First-principles data

According to r²SCAN ΔSCF on r²SCAN+rVV10 geometries, a surface Hf atom (bonded to 4 O and 2 F, and to F of the adsorbate; 0.8 Å below the adsorbate-free surface's top heavy atom) beside reacted NF3 (split into NO (with O from the slab, with no bond to the surface) and 3 × F (on Hf)) on fluorinated monoclinic HfO2(001), with 7.6 bridging F per nm² (coverage 0.95 per nm²) (remark: its lab check passed, but had no case like this; one of several forms of this termination; the surface is metastable, as it has a lower form; its calibration, in a metal, may not carry over; other products may be lower; less sure for a transition metal in a compound) has a core-level Hf 4f7/2 binding energy (from the vacuum level of the adsorbate-free surface, calibrated to one measured line) of 22.60 eV.